Simulation summary

Within HSE, V_P (q = 0) (site 1 of 2) in ordered Rb₀.₅Na₀.₅MgP (P4mm) (24 atoms per supercell) is found to have a calculated gap between filled and empty levels of 0.000 eV.